Simulation summary

| crystal | space group | case | theory | remark | surface energy [J/m²] |
|---|---|---|---|---|---|
| InSb | - | (110) slab, film thickness 11.5 Å | PBEsol | - | 0.45 |
| TaWO4 | Cmmm, No. 65 | (010) slab, film thickness 14.2 Å | LDA | doubtful: it includes the strain energy of another functional's geometry | 1.61 |